DFT results

Ba-substituted m-phase Hf$_{0.5}$Zr$_{0.5}$O$_{2}$ (P21/c) with a Ba cation fraction of 3.12% and a compensating O-vacancy fraction of 1.56%, zero stress, one Zr$_{16}$Hf$_{15}$BaO$_{63}$ special quasirandom structure (SQS) / HSE06 on r2SCAN+rVV10 geometries (remark: not checked against measurements) / calculated bandgap (counting any defect levels): 5.37 eV
amorphous In-Zn oxide (In:Zn = 1:5), O atom (bonded to 1 In and 3 Zn; 3.62 Å from the defect) at interstitial H (charge +1; as a hydroxyl; nearest metals Zn at 2.5 Å, Zn at 2.5 Å, Zn at 2.6 Å, Zn at 2.7 Å and Zn at 2.8 Å) / LAK on r2SCAN geometries (remark: such values missed their lab check; a learned potential made the glass; includes a lasting rearrangement of the glass) / electric quadrupole coupling constant C_Q of the O-17 nucleus: -1.49 MHz
amorphous InGaZnO4 of low density (5.53 g/cm³), O atom (bonded to 1 In, 1 Ga and 2 Zn; to 1 Ga and 2 Zn without the defect; 3.64 Å from the defect) at an O vacancy (charge 0; the missing O was bonded to 2 In and 2 Zn; nearest metals In at 1.6 Å, In at 1.9 Å, Zn at 2.4 Å, Zn at 3.1 Å and Ga at 3.6 Å) / r2SCAN (remark: not checked against measurements; a learned potential made the glass; with the core hole its sign may differ) / O 1s BE shift (initial state only) vs. mean O BE of the defect-free film: 0.86 eV / O 1s binding energy shift without final-state effects, relative to the same atom in the absence of the defect: 0.01 eV
polar orthorhombic (Pca21) Hf0.5Zr0.5O2 with Al on 18.8% of the cation sites and compensating vacancies on 4.69% of the O sites, stress-free, one quasi-random Hf13Zr13Al6O61 cell / HSE06 (remark: not checked against measurements) / calculated bandgap (counting any defect levels): 5.51 eV
molybdenum (Im$\bar{3}$m), pure shear stress on the (123) plane in the [11$\bar{1}$] direction / r2SCAN / small-strain shear modulus: 135 GPa
gaseous BCl2(dmp), name: dichloro(3-dimethylaminopropyl)borane / ωB97X-D3(BJ) / C–B–N valence angle: 100 degrees / angle Cl-B-Cl: 110 degrees / smallest chlorine–boron–nitrogen angle: 107 degrees / maximum bond angle θ(Cl-B-N): 109 degrees
Σ83 (735)[11-2] symmetric tilt grain boundary in diamond-cubic Ge / PBEsol (remark: not checked against measurements; may depend on the cell's size) / GBE (grain boundary energy): 0.663 J m⁻²
polar o-Hf$_{0.5}$Zr$_{0.5}$O$_{2}$ with 6.25% of the cations replaced by Ga and 1.56% of the O sites left vacant as compensation, (001)-oriented film at -1% biaxial strain, single Hf$_{15}$Zr$_{15}$Ga$_{2}$O$_{63}$ special quasirandom structure, lowest unconstrained polarization-switching path found for 32 formula units / HSE06 on r2SCAN+rVV10 geometries / calculated bandgap (at the transition state): 5.13 eV
thermal ALD of Al3Sc on Al/Sc-terminated Al3Sc(111) from Sc(MeCp)3, then Al(N(CH3)2)3, then H2, doses: 10 Pa for 2 s then 100 Pa for 10 s then 100 Pa for 10 s, with 5 s purges / a mean-field microkinetic model on RPBE//rev-vdW-DF2 (worse than guessing on published processes) (remark: this model missed its lab check; growth from the precursor alone may be false; the precursor already loosens a ligand as it lands; the model has no sink for the precursor's carbon, so any that stays limits growth; saturation is unsure, as dense layers rebuild the surface; no growth of Al3Sc; that may be false, as this functional puts deposition too far uphill) / net per-cycle Al growth at 100 °C: 0.00 atoms/nm² / net per-cycle Sc growth at 100 °C: 0.00 atoms/nm² / net per-cycle Al growth at 200 °C: 0.00 atoms/nm² / net per-cycle Sc growth at 200 °C: 0.00 atoms/nm²
Ru(tmm)(CO)3 adsorbed on Ru(0001), tmm: trimethylenemethane / rev-vdW-DF2 (remark: this method missed its lab check on binding energies; some starts fell apart, so it may be short-lived) / free energy of adsorption with harmonic vibrational contributions at 200 °C and 10 Pa: -2.07 eV / free energy of adsorption with harmonic vibrational contributions at 300 °C and 10 Pa: -1.78 eV / free energy of adsorption with harmonic vibrational contributions at 400 °C and 10 Pa: -1.49 eV
tungstenite (tungsten disulfide) (P6$_{3}$/mmc), Ni interstitial (Ni$_\text{i}$), atoms exchanged with reservoirs of the pure elements / rev-vdW-DF2 with HSE06 band edges (remark: a lower state may be missing; not checked against measurements) / E$_{form}$ (E$_{F}$ at midgap): 0.67 eV / ground-state defect charge for E$_{F}$ − E$_{V}$ = E$_{g}$/2: 0.00 e
reaction Ta(CH3NCH2)(N(CH3)2)* → Ta(N(CH3)2)* + CH3NCH2* on Si-terminated TaSi2(10-12) / harmonic transition-state theory on rev-vdW-DF2 (remark: this method missed its lab check on barriers; the saddle has no imaginary mode on a rigid slab; the barrier may be too low, as DFT didn't follow the whole path) / base-10 logarithm of the forward reaction rate constant in s⁻¹ at 200 °C: 0.0 / base-10 logarithm of the forward reaction rate constant in s⁻¹ at 300 °C: 2.2 / base-10 logarithm of the forward reaction rate constant in s⁻¹ at 400 °C: 3.9 / log10 of the reverse rate coefficient in s⁻¹ per surface site at 300 °C, for unit coverages of the reacting species: 2.9
Al(CH$_{3}$)$_{2}$* → Al(CH$_{3}$)* + CH$_{3}$* on Rh(211) / rev-vdW-DF2 (remark: this method puts whole depositions too far uphill) / energy of reaction with all species adsorbed separately: -0.64 eV
N_O substitution in the Ru(0001)/amorphous SiO$_{2}$/Ru(0001) sandwich containing 1.1 extra O per nm², in amorphous SiO$_{2}$, 6.9 Å from the outermost electrode layer at interface 1, site with 2 Si nearest neighbours, areal density 10.5×10¹³ cm⁻² / r2SCAN (remark: one site in one model) / d(N–Si), shortest bond of the N atom: 1.63 angstrom
reaction IrCl(CO)3(g) + 1/2 SiH4(g) → Ir(s) + 1/2 SiCl2(g) + 3 CO(g) + H2(g) / rev-vdW-DF2 (remark: this method missed its lab check, putting depositions too far uphill) / E$_{elec}$(products) − E$_{elec}$(reactants): 1.83 eV / Gibbs free energy of reaction at 200 °C and 1 bar partial pressure of each gas: -0.29 eV / Gibbs free energy of reaction at 300 °C and 1 bar partial pressure of each gas: -0.68 eV / Gibbs free energy of reaction at 400 °C and 1 bar partial pressure of each gas: -1.08 eV
zincblende aluminum arsenide, Cl substituting for As (ClAs), q = +2, no scattering by free electrons or holes / r2SCAN + T-matrix and Boltzmann transport (remark: this method missed its lab check on dopants that give free carriers; the defect's scattering is probably a little low; rough, as an atom is too loosely held to be harmonic) / defect density threshold for 10% suppression of κ$_{ph}$ at T = 300 K: 1.8e+18 cm⁻³ / defect density threshold for 50% suppression of κ$_{ph}$ at T = 300 K: 2.8e+19 cm⁻³